Calculated properties

| Crystal | Symmetry | Case | Method | Result |
|---|---|---|---|---|
| ZrTi5N5 | No. 8 | - | r²SCAN | shear modulus 150 GPa; Young modulus 371 GPa |
| Hf3N4 | No. 12 | H_i | r²SCAN | volume occupied by a single inserted H atom -0.6 Å3; total magnetic moment of the cell with one extra H atom relative to the pristine cell 0.00 μB |